Simulation summary

wurtzite ZnO with Li on 4.17% of the cation sites and Y on 4.17% of the cation sites, stress-free, one quasi-random Zn44Li2Y2O48 cell by hybrid DFT (HSE06) (remark: not checked against measurements) → unit-cell edge length a 3.271 Å, c lattice parameter 5.214 Å
the gas-phase dissociative ionization e⁻ + PtMe3 → PtMe2⁺ + CH3 + 2 e⁻ by r2SCAN-D4//ωB97X-D3(BJ) (remark: not checked against measurements) → thermodynamic threshold (T = 0 K) 9.64 eV
alpha-aluminium oxide (R-3c, rhombohedral), As-for-Al substitution, isotropic average, with 1e20 neutral defects per cm³ by r2SCAN + T-matrix and Boltzmann transport (remark: this method missed its lab check) → suppression of the phonon thermal conductivity at 300 K 25 %, 1/κ<sub>defective</sub> − 1/κ<sub>pristine</sub> at 300 K 8.6 m K/kW
am-InGaZnO<sub>4</sub> with a surface OH concentration of 6.9 per nm², O atom (bonded to C, and to Ga of the surface) of intact adsorbed acetic acid, at a coverage of 0.86/nm² by PBEsol ΔSCF on r2SCAN+rVV10 geometries (remark: its lab check passed, but had no case like this; one small patch, and a learned potential made the glass; the surface is metastable, as it has a lower form) → O 1s core-electron binding energy (CEBE) from the adsorbate-free substrate's vacuum level on a scale anchored to one measured line 537.13 eV, O 1s CLS relative to the substrate component 2.49 eV